Compound  System  Theory  Remark  Result
V_O–2H complex near the interface of a-HfO2 on a-SiO2  0.3 Å into the amorphous HfO2 from interface 1  HSE06  one site in one model; this method missed its lab check  Fermi-contact term A_iso for Hf-177, atom of highest spin density, q = +1 36.4 MHz
O vacancy near an interface of the Hf0.5Zr0.5O2/SiO2/Si(001) stack  3.7 Å into the amorphous Hf0.5Zr0.5O2 from interface 3, the second interface of SiO2 with Hf0.5Zr0.5O2, at a site bonded to 2 Hf + 1 Zr  HSE06  one site in one model; this method missed its lab check  Fermi-contact term A_iso for Hf-177, atom of highest spin density, q = +1 414.2 MHz
O vacancy near an interface of the HfO2/SiO2/Si(110) stack  2.9 Å into the amorphous HfO2 from interface 2, the first interface of SiO2 with HfO2, at a site bonded to 4 Hf  HSE06  one site in one model; this method missed its lab check  Fermi-contact term A_iso for Hf-177, atom of highest spin density, q = +1 119.7 MHz
near-interfacial H_i defect in an a-HfO2/a-In3GaZn2O8 stack  6.2 Å into the amorphous HfO2 from interface 2, bonded to 1 O at charge +1, bonded to 3 Hf at charge -1  HSE06  one site in one model; the H stays a proton, with its electrons on the stack's own atoms; a charge may be bound only by the small cell; this method missed its lab check  Fermi-contact term A_iso for Hf-177, atom of highest spin density, q = 0 57.5 MHz
near-interfacial H_i defect in an a-HfO2/a-Al2O3 stack  1.4 Å into the amorphous Al2O3 from interface 2, bonded to 1 O at charge +1, bonded to 2 Hf at charge -1  HSE06  one site in one model; the H stays a proton, with its electrons on the stack's own atoms; this method missed its lab check  Fermi-contact term A_iso for Hf-177, atom of highest spin density, q = 0 292.0 MHz
a-HfO2/a-InGa3Zn2O8 interface with a nearby oxygen vacancy  2.0 Å into the amorphous HfO2 from interface 2, at a site bonded to 3 Hf  HSE06  one site in one model; this method missed its lab check  Fermi-contact term A_iso for Hf-177, atom of highest spin density, q = +1 232.1 MHz